Q: What does DFT (PBE) give for Sc substituting for La in CsCl-type LaHg (space group Pm-3m) (1 in 16)?
A: The energy of substitution is 0.50 eV.